## wurtzite silicon carbide
PBEsol results
theoretical widest gap near the Fermi level: 2.125 eV
theoretical gap between filled and empty levels: 2.125 eV
measured: band gap = 3.2 eV (2H)

## Hg5S3Se2 (space group C2), Cl at the S position (Cl(S)) (site 2 of 2), doped with 16.7% chlorine
mBJ results
theoretical widest gap near the Fermi level: 0.411 eV
theoretical gap between filled and empty levels: 0.000 eV